DFT results

CuCPS (space group R3m); DFT (PBEsol); calculated smallest direct gap: 1.681 eV